DFT results

r²SCAN+D3(BJ) run on AlB3As4 (Imm2) finished: energy of formation = 0.15 eV/atom
DFT (PBEsol) run on ordered Ba₀.₅Sr₀.₅HfS₃ (P6̄m2) finished: energy of formation = -1.78 eV/atom
MACE-MPA-0 (machine-learned potential) run on In₅ScN₆ (Pmm2) finished: energy of formation = -0.22 eV/atom
MACE-MPA-0 (machine-learned potential) run on MnFe₂Co₂Ni₇ (P4̄m2) finished: energy of formation = -0.07 eV/atom
DFT (PBE) run on ordered Sr₀.₅Ca₀.₅TiO₃ (P4/mmm) finished: energy of formation = -3.13 eV/atom
PBE+U run on GdPtIn4 (Pmma) finished: energy of formation = -0.39 eV/atom
DFT (PBEsol) run on In₂ScBN₄ (Cm) (remark: doubtful) finished: energy of formation = -0.37 eV/atom
DFT (PBEsol) run on Nb₅O₁₂ (C2) (remark: doubtful: it includes the strain energy of another functional's geometry) finished: energy of formation = -2.57 eV/atom
DFT (PBEsol) run on Nb₄Co₇Ge₆ (Im3̄m) finished: energy of formation = -0.40 eV/atom
DFT (PBEsol) run on B4 MgS finished: energy of formation = -1.42 eV/atom; vs experiment: MgS (niningerite, Fm-3m): formation enthalpy = -348 kJ/mol (298.15 K)
SevenNet-l3i5 (machine-learned potential) run on ordered PbTi₀.₅Zr₀.₅O₃ (P4/mmm) finished: energy of formation = -2.32 eV/atom
r2SCAN meta-GGA run on ordered PtSi₀.₇₅Ge₀.₂₅ (Pm) finished: energy of formation = -0.63 eV/atom